When a surface Ru atom (bonded to H, O and 9 Ru; 1.1 Å below the adsorbate-free surface's top heavy atom; one of 2 alike) beside reacted BH3 (split into BH2 (on O and Ru) and H (on Ru)) on 0.25 ML O(hcp)/Ru(0001)-(2×2) (adsorbed at an areal density of 0.99/nm²) is calculated with r2SCAN ΔSCF on r2SCAN+rVV10 geometries (remark: its lab check passed, but had no case like this; other products may be lower), the binding energy of the Ru 3d5/2 photoemission line (zero at the Fermi level, calibrated using one measured line) is 279.97 eV, the XPS chemical shift of Ru 3d5/2 from the substrate component is -0.02 eV, the Ru 3d5/2 XPS shift due to initial-state effects, measured from the substrate's own peak is 0.08 eV and the final-state relaxation term in BE(Ru 3d5/2) − BE(substrate Ru 3d5/2) is -0.10 eV.